DFT results

galena (PbS) (Fm-3m), neutral S vacancy, 32-atom cell, S-rich; r2SCAN+rVV10; defect formation energy 2.58 eV